First-principles data

Q: What does DFT-r2SCAN give for Sr₂Ca₃Pd₂ [C2/m]?
A: The volume is 32.7 Å³ per atom.

Q: What does DFT-r2SCAN give for NbVMo₂ [Fm3̄m]?
A: The volume is 15.5 Å³ per atom.

Task: estimate the DFT-r2SCAN result for Fr2YbF6 [P-62m].
Answer: volume 18.7 Å³ per atom

Task: estimate the DFT-r2SCAN result for ordered In₀.₆₂₅Ga₀.₃₇₅ [Cmmm].
Answer: volume 23.2 Å³ per atom

Q: What does DFT-r2SCAN give for ZrNi4Al [F-43m]?
A: The volume is 12.7 Å³ per atom.

Task: estimate the DFT-r2SCAN result for VCo₁₅Ni₄ [P4/mmm].
Answer: volume 10.8 Å³ per atom

Task: estimate the DFT-r2SCAN result for SrAuZn₂In [I4mm].
Answer: volume 22.7 Å³ per atom

Task: estimate the DFT-r2SCAN result for La₂Au [Pnma].
Answer: volume 30.6 Å³ per atom